We ran RPBE at r2SCAN's lattice on Ti on Hf's site next to interstitial H in HfSiO4 in I41/amd (charge +1, C1 symmetry) and found that its bond length H-O (at the defect) is 0.996 Å and its distance H···O (to the nearest acceptor that the defect's H faces) is 1.954 Å.
We ran HSE06 on r2SCAN geometries on a Ga atom (neighbours O at 1.84, 1.86, 1.87 and 1.88 Å; nearest metal Ga at 3.09 Å; 3.85 Å from the defect) at an O vacancy (charge +1; the missing O was bonded to 3 Ga; nearest metals Ga at 1.7 Å, Ga at 2.7 Å, Ga at 2.7 Å, Ga at 3.2 Å and Ga at 3.3 Å) in amorphous oxide of In and Ga in the atomic ratio 1:5 (remark: a learned potential made the glass; this form is never the stable one in HSE06) and found that its net s spin on the atom (in its PAW sphere) is 0.002 electrons, its net p spin on the atom (in its PAW sphere) is 0.001 electrons and its net d spin on the atom (in its PAW sphere) is 0.000 electrons.
We ran LDA on the anatase polymorph of TiO$_2$ doped substitutionally with 1 Nd (for Ti) and interstitially with 1 H per 8 formula units (lowest-energy config. found, stress = 0, SG P1, ideal anatase axes, a ≤ b, single domain, const. strain, T = 0 K) (remark: the same calculation in r2SCAN+rVV10 missed its lab check; the cell is polar, so this may be a frozen ferroelectric's response) and found that its permittivity between fields of ±1 MV/cm (along a) is 37.2, its polarization induced by 1 MV/cm (along a, in the stiffer sense) is 3.20 μC/cm², its energy density stored at 1 MV/cm (along a, in the stiffer sense) is 1.58 J/cm³, its polarization induced by 1 MV/cm (along a, in the softer sense) is 3.22 μC/cm² and its energy density stored at 1 MV/cm (along a, in the softer sense) is 1.61 J/cm³.
When the reaction Hf(NMe2)4 → HfC8H24N4(H)* (in which the surface's O-H bond parts, with what it took from the surface in brackets; Hf(NMe2)4 = tetrakis(dimethylamido)hafnium) at a full inhibitor layer of benzenethiol (bound by PhSH + OH* → C6H5S* + H2O; 4.2 per nm²) on a-HfO$_2$ with a surface OH coverage of 6.7 per nm² (slab cell with a surface area of 1.19 nm²) is calculated with ωB97M-V//r2SCAN+rVV10 (remark: not checked against measurements; an unconfirmed saddle; one patch of a glass that a learned potential made; other bonds change too), the transition-state energy (relative to the separated reactants) is 1.48 eV, the activation barrier (from the adsorbed state) is 2.31 eV and the shift of the transition-state energy by the inhibitor (inhibited less uninhibited surface, each at its best site) is 4.12 eV.